[rev-vdW-DF2] the reaction SiH3OC(CF3)(CHC(CF3)(O))* → SiH2OC(CF3)(CHC(CF3)(O))* + H* on Rh(111) (remark: this method missed its lab check; it probably has a faster way to split; no saddle was found on the path; a reactant or product has no intact minimum; further bonds break past the saddle): energy of the proposed path's top relative to the gas-phase reactant = -0.34 eV
[r2SCAN+rVV10] amorphous SiO₂ surface with OH at an areal density of 4.1 nm⁻², O atom (in C4H11O3Si; bonded to C and Si; accepting an H bond from O) of the adsorbed product of the step O-Si(OEt)3* + H2O → O-Si(OH)(OEt)2* + EtOH (earlier: Si(OEt)4 binds at O-H and loses OEt as EtOH), θ = 0.69 nm⁻² (remark: one small patch, and a learned potential made the glass; the surface is metastable, as it has a lower form; the product may have lower forms): bond length O-C = 1.45 Å, bond length O-Si = 1.64 Å, hydrogen-bond length from H to its acceptor (accepted from O) = 1.68 Å, height above the adsorbate-free surface's top heavy atom = 0.2 Å
[r2SCAN + Boltzmann transport with a constant relaxation time] BaCuSn₂ (Cmcm), relaxed using the r2SCAN functional, c the shortest axis and b the longest (remark: this method missed its lab check on Hall coefficients for a constant mean free path; so anisotropic that a polycrystal's value can lie far from the mean): ordinary weak-field Hall coefficient at 295 K (negative if electron-like) (field along a) = 5.50 ×10⁻¹⁰ m³/C, ordinary weak-field Hall coefficient at 295 K (negative if electron-like) (field along b) = 0.209 ×10⁻¹⁰ m³/C, ordinary weak-field Hall coefficient at 295 K (negative if electron-like) (field along c) = -1.00 ×10⁻¹⁰ m³/C, ordinary weak-field Hall coefficient at 295 K (negative if electron-like) (averaged over directions) = 1.57 ×10⁻¹⁰ m³/C
[PBEsol] Ir_2 cluster adsorbed on a freestanding MoS₂ monolayer with a top-side S vacancy concentration of 1/16, lowest-energy structure found, unreacted with the surface (remark: the same calculation in r2SCAN+rVV10 missed its lab check; each separated part has a vacancy of its own): binding energy per atom against isolated adatoms (positive if bound) = -0.19 eV, energy to detach one atom as an isolated adatom = -0.38 eV
[ωB97M-V/C-PCM//B3LYP-D4] aqueous Ge–Ge hydrolysis of the germanium model cluster Ge(GeH₃)₃–GeH₃, in neat water with 3 additional explicit waters, direct route without adduct formation (remark: this method missed its lab check): Gibbs energy of the reactant complex relative to the separated reactants (25 °C) = 35.7 kJ/mol, Gibbs energy of the first intermediate relative to the separated reactants (with the bond broken and a new group on the center, 25 °C) = 189.0 kJ/mol, Gibbs energy of the second intermediate relative to the separated reactants (with the bond broken and a new group on the center, 25 °C) = 183.6 kJ/mol, Gibbs energy of the product complex relative to the separated reactants (25 °C) = 60.7 kJ/mol
[ωB97X-D3(BJ)] gaseous GeMeBr3⁻, doublet, anion of: tribromo(methyl)germane: zero-point energy = 1.057 eV, lowest harmonic wavenumber = 25 cm-1, highest harmonic wavenumber = 3177 cm-1
[ωB97M-V//ωB97X-D3(BJ)] gaseous CH3CH2SCH2 (remark: not checked against measurements): adiabatic electron affinity = 0.57 eV
[PBEsol] cobalt (P6₃/mmc), decohesion at a (0001) layer of vanadium atoms substituting for cobalt, 4.78 V atoms/nm² (1 per 4 primitive surface cells), charge-neutral supercell, cleaved between atomic layers 1.98 Å apart: largest atomic magnetic moment (at a rigid opening of 0.25 Å) = 1.67 μB, largest atomic magnetic moment (at a rigid opening of 0.45 Å) = 1.73 μB, largest atomic magnetic moment (at a rigid opening of 0.55 Å) = 1.74 μB, largest atomic magnetic moment (at a rigid opening of 0.65 Å) = 1.75 μB, largest atomic magnetic moment (at a rigid opening of 0.9 Å) = 1.77 μB, largest atomic magnetic moment (at a rigid opening of 1.4 Å) = 1.78 μB
[HSE06] wurtzite gallium(III) nitride (P6₃mc), vacancy on the N sublattice neighboring As incorporated on the N sublattice, ground-state configuration in each charge state (remark: not checked against measurements): change in formation energy at a hydrostatic volume change of -1.5% (charge 0) = 274 meV, change in formation energy at a hydrostatic volume change of +1.5% (charge 0) = -278 meV, change in formation energy at -2% biaxial strain in the (001) plane (charge 0) = 431 meV, change in formation energy at +2% biaxial strain in the (001) plane (charge 0) = -543 meV, change in formation energy at -1% strain under uniaxial stress along [100] in the most favourable orientation (charge 0) = 23 meV, change in formation energy at +1% strain under uniaxial stress along [100] in the most favourable orientation (charge 0) = -115 meV
[rev-vdW-DF2] EtCp adsorbed on Mo(110): net Bader charge on the adsorbate = -0.98 e, work function change on adsorption (one adsorbate per 1.12 nm²) = -0.78 eV, highest harmonic wavenumber of the adsorbate = 3044 cm-1
[LAK + defect scattering theory] Al2Lu (Fd-3m), interstitial C (remark: not checked against measurements): residual resistivity in the dilute limit = 22.2 μΩ cm per at.%
[ωB97M-V//ωB97X-D3(BJ)] ligand redistribution AlCl₃(g) + SiH₂I₂(g) → AlCl₂I(g) + SiH₂ClI(g) (remark: not checked against measurements): activation enthalpy at 298 K (from separated reactants, singlet path) = 36.0 kJ/mol